Computed values

With r2SCAN+rVV10//rev-vdW-DF2, we obtain for the reaction MoCp2Cl2* → Mo(cyclo[CCHCHCHCH])CpCl2* + H* on Mo(110) precovered with 5.7 CH3 per nm² (slab cell with a surface area of 1.75 nm²) (remark: the same calculation in rev-vdW-DF2 missed its lab check on clean surfaces' barriers) a ΔETS relative to the clean surface (gas-phase reference for both) of 1.73 eV.
Calculations on the reaction AlH3(N(CH3)3)* → AlH2(N(CH3)3)* + H* on Rh(111) precovered with 1.3 hfac per nm² (1.57 nm² cell, hfac: hexafluoroacetylacetonate) with optB88-vdW//rev-vdW-DF2 (remark: the same calculation in rev-vdW-DF2 missed its lab check on clean surfaces' barriers; the clean surface's value is doubtful; the clean surface's cell may differ in width) yield a ΔETS relative to the clean surface (gas-phase reference for both) of -0.71 eV.
With RPBE//rev-vdW-DF2, we obtain for the reaction Ru(hfac)2(CO)2* → Ru(CF3C(O)CC(CF3)O)(hfac)(CO)2* + H* on Ru(0001) precovered with 12.6 Si per nm² (1.59 nm² cell, hfac: hexafluoroacetylacetonate) (remark: the layer has a lower arrangement that the search missed; the layer rearranges into a lower form than its reference; the search may have missed a lower arrangement of the layer; the clean surface was searched harder than the layer) a ΔETS relative to the clean surface (gas-phase reference for both) of 0.17 eV.
Calculations on the reaction SiH3CH3* → CH3* + SiH3* on Si-terminated C54-TiSi2(111) precovered with 8.8 Br per nm² (1.36 nm² cell) with rev-vdW-DF2 (remark: this method missed its lab check on clean surfaces' barriers; the layer has a lower arrangement that the search missed; the surface itself rearranges; the search may have missed a lower arrangement of the layer; may include a further rebuilding of the surface; the layer is metastable; only an estimate, as no saddle converged; it binds differently on the clean surface) yield a ΔETS relative to the clean surface (gas-phase reference for both) of 1.49 eV.
With RPBE//rev-vdW-DF2, we obtain for the reaction Co(CH2CHCH2)(CO)3* → Co(CO)3* + CH2CHCH2* on Co/Si-terminated CoSi(100) precovered with 2.6 CH2CHCH2 per nm² (1.56 nm² cell) a ΔETS relative to the clean surface (gas-phase reference for both) of 1.37 eV.
Calculations on Al(CH3)2Cl* → Al(CH3)Cl* + CH3* on F-precovered (9.8 nm⁻²) Al/Ir-terminated IrAl(110) (slab cell with a surface area of 1.02 nm²) with rev-vdW-DF2 (remark: this method missed its lab check on clean surfaces' barriers; the layer has a lower arrangement that the search missed; the barrier may be too high, as the path starts above the reactants' lowest state; the saddle has no imaginary mode on a rigid slab; the surface itself rearranges; the layer rearranges into a higher form than its reference, and a lower one may exist; the search may have missed a lower arrangement of the layer; may include a further rebuilding of the surface; an earlier saddle may be higher; the clean surface's value is doubtful; further bonds break past the saddle) yield a ΔETS relative to the clean surface (gas-phase reference for both) of -0.28 eV.
With rev-vdW-DF2, we obtain for the reaction Cu(hfac)(cod)* → Cu(cyclo[CCH2CH2CHCHCH2CH2CH])(hfac)* + H* on Al-terminated θ-CuAl2(001) precovered with 13.7 H per nm² (1.83 nm² cell, cod: 1,5-cyclooctadiene, hfac: hexafluoroacetylacetonate) (remark: this method missed its lab check on clean surfaces' barriers; the barrier may be too high, as the path starts above the reactants' lowest state; the surface itself rearranges; the layer rearranges into a higher form than its reference, and a lower one may exist; may include a further rebuilding of the surface; a lower path, on which other bonds change too, may exist; it binds differently on the clean surface) a ΔETS relative to the clean surface (gas-phase reference for both) of 1.28 eV.
With optB88-vdW//rev-vdW-DF2, we obtain for the dissociation of adsorbed HCOOH into HCOO* and H* on Ir(211) bearing 1.6 hexafluoroacetylacetonate per nm² (1.82 nm² cell, hfac: hexafluoroacetylacetonate) (remark: the same calculation in rev-vdW-DF2 missed its lab check on clean surfaces' barriers; the clean surface's cell may differ in width) a ΔETS relative to the clean surface (gas-phase reference for both) of -0.17 eV.
Calculations on the reaction Co(Me-amd)2* + H* → Co(Me-amd)* + HMe-amd* on Si-terminated CoSi2(111) precovered with 8.1 H per nm² (1.49 nm² cell, HMe-amd: N,N'-dimethylacetamidine, Me-amd: N,N'-dimethylacetamidinate) with optB88-vdW//rev-vdW-DF2 (remark: the same calculation in rev-vdW-DF2 missed its lab check on clean surfaces' barriers; the layer has a lower arrangement that the search missed; the clean surface's cell may differ in width) yield a ΔETS relative to the clean surface (gas-phase reference for both) of 0.11 eV.
With r2SCAN+rVV10//rev-vdW-DF2, we obtain for the step AlH(CH3)2* → AlH(CH3)* + CH3* on the (110) surface of NiAl, Al/Ni-terminated, precovered with 1.2 iPr-dad per nm² (1.64 nm² cell, iPr-dad: 1,4-diisopropyl-1,4-diazabutadiene) (remark: the same calculation in rev-vdW-DF2 missed its lab check on clean surfaces' barriers; the clean surface's cell may differ in width) a ΔETS relative to the clean surface (gas-phase reference for both) of 0.12 eV.
With optB88-vdW//rev-vdW-DF2, we obtain for H2* → 2 H* on aluminum-terminated Al3Ta(110) precovered with 2.9 iodine atoms per square nanometre (slab cell with a surface area of 1.4 nm²) (remark: the same calculation in rev-vdW-DF2 missed its lab check on clean surfaces' barriers; the saddle is mainly another motion than the bond's breaking; it binds differently on the clean surface) a ΔETS relative to the clean surface (gas-phase reference for both) of -0.30 eV.
With r2SCAN+rVV10//rev-vdW-DF2, we obtain for SiCl4* scission to SiCl3* + Cl* over Ni-terminated δ-phase Ni2Si (100) (lattice axes b < a < c) carrying 2.9 preadsorbed PF3 per nm² (slab cell with a surface area of 1.05 nm²) (remark: the same calculation in rev-vdW-DF2 missed its lab check on clean surfaces' barriers; the layer rearranges into a higher form than its reference, and a lower one may exist; the saddle is mainly another motion than the bond's breaking; the clean surface's value is doubtful) a ΔETS relative to the clean surface (gas-phase reference for both) of 0.45 eV.
With r2SCAN+rVV10//rev-vdW-DF2, we obtain for the reaction Ni(CH2CHCH2)(Cp)* → Ni(CH2CHCH)(Cp)* + H* on Si-terminated NiSi2(111) precovered with 2.6 N(CH3)2 per nm² (slab cell with a surface area of 1.15 nm²) (remark: the same calculation in rev-vdW-DF2 missed its lab check on clean surfaces' barriers; it binds differently on the clean surface) a ΔETS relative to the clean surface (gas-phase reference for both) of 0.60 eV.
Calculations on the elementary step Si3H8(ads) + Br(ads) → SiH3SiH2SiH2(ads) + HBr(ads) on Si-terminated NbSi2(10-12) at a precoverage of 6.5 Br nm⁻² (slab cell with a surface area of 1.53 nm²) with RPBE//rev-vdW-DF2 (remark: the surface itself rearranges; the layer rearranges into a higher form than its reference, and a lower one may exist; only an estimate, as no saddle converged; it binds differently on the clean surface; the clean surface's value is doubtful) yield a ΔETS relative to the clean surface (gas-phase reference for both) of 2.71 eV.
With RPBE//rev-vdW-DF2, we obtain for the reaction ScCp3* → Sc(cyclo[CCHCHCHCH])Cp2* + H* on Al/Sc-terminated Al3Sc(111) precovered with 3.4 C2H5 per nm² (slab cell with a surface area of 2.03 nm²) (remark: the surface itself rearranges; the layer rearranges into a higher form than its reference, and a lower one may exist) a ΔETS relative to the clean surface (gas-phase reference for both) of 1.19 eV.
With r2SCAN+rVV10//rev-vdW-DF2, we obtain for the reaction Ni(iPr-amd)2* → Ni(iPr-amd)* + iPr-amd* on Ni/Si-terminated NiSi(111) precovered with 3.9 Cl per nm² (1.54 nm² cell, iPr-amd: N,N'-diisopropylacetamidinate) (remark: the same calculation in rev-vdW-DF2 missed its lab check on clean surfaces' barriers; the saddle has no imaginary mode on a rigid slab; the layer rearranges into a higher form than its reference, and a lower one may exist; the search may have missed a lower arrangement of the layer; the clean surface was searched harder than the layer; it binds differently on the clean surface; the clean surface's value is doubtful) a ΔETS relative to the clean surface (gas-phase reference for both) of 0.90 eV.